Computed values

HSE06 run on ordinary bond between two Ge atoms near the GeO2/Ge(001) boundary in model 2, 0.3 Å into the Ge from interface 1, at a site bonded to 3 Ge + 1 O (remark: one site in one model; shallow levels aren't counted) finished: stable charge across the gap of Ge = 0.00 e